First-principles data

| Compound | Space group | Method | CBM effective mass [mₑ] |
|---|---|---|---|
| In2STeSe | Cc | r²SCAN-L | 0.17 |